DFT results

We ran hybrid DFT (HSE06) on the orthorhombic BeHg2Te3 (1 0 0) surface (Cmc21) (thickness t = 13.1 Å) and found that its γ_surf is 0.11 J m⁻². When the (0001) surface of Ni3In (P63/mmc) (10.4 Å film) is calculated with optB88-vdW (remark: doubtful: it includes the strain energy of another functional's geometry), the γ_surf is 1.71 J m⁻². When the orthorhombic Ca8Mg2In (0 1 0) surface (Imm2) (thickness t = 8.8 Å) is calculated with DFT-PBEsol, the γ_surf is 0.55 J m⁻². When the (100) surface of BaRuP (P4/nmm) (6.0 Å film) is calculated with hybrid DFT (HSE06) (remark: doubtful: it includes the strain energy of another functional's geometry), the γ_surf is 1.04 J m⁻². When the tetragonal ZnTe (1 0 0) surface (P42/mnm) (thickness t = 14.8 Å) is calculated with vdW-DF2 (remark: doubtful: it includes the strain energy of another functional's geometry), the γ_surf is 0.14 J m⁻². When ZnTe (F-43m) is measured, the surface energy is 0.56 J/m² ((110) face, fracture energy, fracture experiments). When the orthorhombic Zr3S (0 1 0) surface (Cmcm) (thickness t = 10.0 Å) is calculated with PET-MAD-S 1.6 (machine-learned potential), the γ_surf is 1.72 J m⁻². We ran DFT-PBEsol on the monoclinic RuRhTe4 (0 1 0) surface (P21/c) (thickness t = 12.8 Å) and found that its γ_surf is 0.77 J m⁻². When the monoclinic In3AlN3P (0 1 0) surface (Cm) (thickness t = 7.1 Å) is calculated with DFT (r2SCAN), the γ_surf is 1.20 J m⁻². We ran r2SCAN-L on the tetragonal Zr4IrGa (1 0 0) surface (I422) (thickness t = 13.2 Å) (remark: doubtful: it includes the strain energy of another functional's geometry) and found that its γ_surf is 1.92 J m⁻². We ran WC on the hexagonal Sc3Pt2Sn3 (10-10) surface (P-62m) (thickness t = 12.8 Å) (remark: doubtful: it includes the strain energy of another functional's geometry) and found that its γ_surf is 1.54 J m⁻². We ran DFT (LDA) on the hexagonal CeAgPb (10-10) surface (P63mc) (thickness t = 8.4 Å) (remark: doubtful: it includes the strain energy of another functional's geometry) and found that its γ_surf is 1.30 J m⁻². We ran r2SCAN+SOC on the orthorhombic NbW4Mo (1 1 0) surface (Amm2) (thickness t = 7.8 Å) (remark: doubtful: it includes the strain energy of another functional's geometry) and found that its γ_surf is 3.59 J m⁻². When the (010) surface of Y2PdAuAl4 (Amm2) (6.5 Å film) is calculated with DFT (r2SCAN), the γ_surf is 1.55 J m⁻². We ran SOGGA on the orthorhombic Co2Pt2Cu (1 1 0) surface (Imm2) (thickness t = 4.3 Å) (remark: doubtful: it includes the strain energy of another functional's geometry) and found that its γ_surf is 2.06 J m⁻². When the rhombohedral Sr2PdAl (11-20) surface (R3m) (thickness t = 4.4 Å) is calculated with DFT-PBEsol, the γ_surf is 0.65 J m⁻². We ran hybrid DFT (HSE06) on the hexagonal Hf4AuSnN2 (11-20) surface (P-6m2) (thickness t = 4.8 Å) (remark: doubtful: it includes the strain energy of another functional's geometry) and found that its γ_surf is 1.74 J m⁻².